First-principles data

Compound & Space group & System & Method & Remark & Result \\
\hline
LiZnPO4·H2O & Pna21 & holes & HSE06+SOC & The holes are so heavy that they may hop rather than move in bands, which the calculation assumes & S at carrier concentration 1e+18 cm⁻³ and T = 300 K 757 μV K⁻¹; S at carrier concentration 1e+19 cm⁻³ and T = 300 K 559 μV K⁻¹; S at carrier concentration 1e+20 cm⁻³ and T = 300 K 361 μV K⁻¹; S at carrier concentration 1e+21 cm⁻³ and T = 300 K 163 μV K⁻¹ \\
alpha-zirconium diiodide & - & - & r²SCAN and r²SCAN+rVV10 & - & static εr 14.4 \\
alpha-arsenic tritelluride & - & - & r²SCAN+rVV10 & - & mean onsite force constant of the arsenic atoms 85 N/m; mean onsite force constant of the tellurium atoms 81 N/m \\
Ca5Sb3F & I4/mcm & holes & HSE06+SOC & - & S at carrier concentration 1e+18 cm⁻³ and T = 300 K 349 μV K⁻¹; S at carrier concentration 1e+19 cm⁻³ and T = 300 K 166 μV K⁻¹; S at carrier concentration 1e+20 cm⁻³ and T = 300 K 56 μV K⁻¹ \\
AgAlTeSe & I212121 & electrons & HSE06+SOC & - & S at carrier concentration 1e+18 cm⁻³ and T = 900 K -416 μV K⁻¹; S at carrier concentration 1e+19 cm⁻³ and T = 900 K -226 μV K⁻¹; S at carrier concentration 1e+20 cm⁻³ and T = 900 K -85 μV K⁻¹ \\
Mg30NiVO32 & P4/mmm & - & r²SCAN+U & - & root-mean-square displacement of Mg along one axis at 0 K 0.047 Å; root-mean-square displacement of Ni along one axis at 0 K 0.037 Å; root-mean-square displacement of V along one axis at 0 K 0.036 Å; root-mean-square displacement of O along one axis at 0 K 0.051 Å \\
BaAgAs & P63/mmc & - & r²SCAN+rVV10 & - & root-mean-square displacement of Ba along one axis at 298 K 0.100 Å; root-mean-square displacement of Ag along one axis at 298 K 0.108 Å; root-mean-square displacement of As along one axis at 298 K 0.101 Å \\
SnP2S6 & R3 & electrons & HSE06+SOC & - & maximum PF/τ at 300 K 13 ×10¹⁰ W/(m K² s); maximum PF/τ at 600 K 23 ×10¹⁰ W/(m K² s); maximum PF/τ at 900 K 26 ×10¹⁰ W/(m K² s) \\
Sr2CuO2Br2 & I4/mmm & temperature: 300 K & r²SCAN+rVV10 & - & 3rd-order/2nd-order force ratio in percent for thermal displacements with classical statistics 18; % of heat-carrying phonon scattering from 4ph processes 7; 100 × κC/(κP + κC) 3 \\
Cu2SnF8 & C2/m & - & r2SCAN & - & rms displacement u_rms of Cu along [100] at T = 298 K 0.094 Å; root mean square displacement (RMSD) of Cu along the crystallographic b axis at 298 K 0.096 Å; rms vibrational amplitude of copper in the c direction at 298 K 0.116 Å; rms displacement u_rms of Sn along [100] at T = 298 K 0.089 Å; root mean square displacement (RMSD) of Sn along the crystallographic b axis at 298 K 0.086 Å; rms vibrational amplitude of tin in the c direction at 298 K 0.104 Å \\
anti-bixbyite calcium nitride & - & - & r2SCAN & - & mean onsite force constant of the calcium atoms 125 N/m; mean onsite force constant of the nitrogen atoms 112 N/m \\
SnGeMoO6 & P42nm & - & HSE06 & - & high-frequency dielectric constant ε∞ 4.77; refractive index 2.18; linear birefringence 0.138; optical reflectivity at photon energies below Eg 0.138; electronic polarizability volume 13.1 Å³ per formula unit \\
Ta3Si & P42/n & - & r2SCAN & - & mean onsite force constant of the tantalum atoms 222 N/m; mean onsite force constant of the silicon atoms 246 N/m \\
NiCu & R-3m & - & PBEsol & - & plasma energy ħω_p per spin 3.3 eV; single-spin density of states at the Fermi energy 0.86 per eV per atom; electron-phonon coupling strength for carriers of either spin 0.35; electron–phonon transport coupling constant λtr for carriers of either spin 0.32 \\
TiSnO4 & I-4m2 & electrons & HSE06+SOC & - & maximum PF/τ at 300 K 11 ×10¹⁰ W/(m K² s); maximum PF/τ at 600 K 21 ×10¹⁰ W/(m K² s); maximum PF/τ at 900 K 30 ×10¹⁰ W/(m K² s) \\
Ba5Ta2O9(O2) & C2/c & electrons & r²SCAN+SOC & - & S at carrier concentration 1e+18 cm⁻³ and T = 600 K -670 μV K⁻¹; S at carrier concentration 1e+19 cm⁻³ and T = 600 K -472 μV K⁻¹; S at carrier concentration 1e+20 cm⁻³ and T = 600 K -275 μV K⁻¹; S at carrier concentration 1e+21 cm⁻³ and T = 600 K -103 μV K⁻¹ \\
Cr2SeS3 & P3m1 & at 300 K & r²SCAN+rVV10 & - & grain-interior phonon thermal conductivity parallel to a at 100 nm grain size 27 W m-1 K-1; phonon thermal conductivity in the b direction inside one 100 nm grain 27 W m-1 K-1; κL along c in a single 100 nm grain 0.48 W m-1 K-1 \\
yttrium scandate (YScO3) & P63cm & - & r2SCAN & - & ωLO,max 714 cm-1 \\
BaAg2SnSe4 & I222 & - & HSE06+SOC & - & Seebeck coefficient α at 600 K without doping -98 μV K⁻¹; Seebeck coefficient α at 900 K without doping -23 μV K⁻¹ \\
NaCdPO4 & Pnma & - & r2SCAN & - & frequency ω of the strongest infrared-active mode 933 cm-1; IR intensity of the most intense mode 920 km/mol; total infrared absorption intensity 3787 km/mol; ωLO,max 1131 cm-1 \\
Pt5InP & P4/mmm & - & r²SCAN+SOC & The undoped crystal's own electrons and holes change the coefficient by 10 μV/K or more up to 10²⁰ per cm³ at 300 K, up to 10²¹ at 600 K and up to 10²¹ at 900 K, and the second set's often at heavier doping and lower temperature too. Those values, of which some even have their sign reversed, hang on the overlap, and on giving electrons and holes the same relaxation time. r2SCAN can close a real gap. HSE06 gives these bands no gap & intrinsic σ/τ at 300 K 210 ×10¹⁸ per Ω m s; intrinsic σ/τ at 600 K 210 ×10¹⁸ per Ω m s; intrinsic σ/τ at 900 K 220 ×10¹⁸ per Ω m s \\
lithium cobalt phosphate (LiCoPO4) & C2/c & temperature: 600 K & r²SCAN+U & - & frequency ω at which the normalized cumulative κL of 100 nm grains reaches 50% 102 cm-1; frequency ω at which the normalized cumulative κL of 100 nm grains reaches 90% 310 cm-1 \\
Ca2TiNbO6 & P21/m & - & r²SCAN+U & - & ΔHf -3.32 eV atom⁻¹ \\
ordered Ge0.125Si0.875O2 & P3121 & - & r2SCAN & - & root-mean-square displacement of Ge along one axis at 298 K 0.078 Å; root-mean-square displacement of Si along one axis at 298 K 0.076 Å; root-mean-square displacement of O along one axis at 298 K 0.106 Å \\